DFT results

monoclinic BaRbBO3 (C2/m) by r²SCAN -> formation energy -2.6 eV per atom